| crystal | symmetry | system | method | remark | surface energy γ [J/m^2] |
|---|---|---|---|---|---|
| Sn4Cu (110) | Ccce | 8.3 Å slab | PET-OMat-S (machine-learned potential) | - | 0.41 |
| NbTa2Si6 (001) | C222 | 13.1 Å slab | r2SCAN | doubtful: it includes the strain energy of another functional's geometry | 2.54 |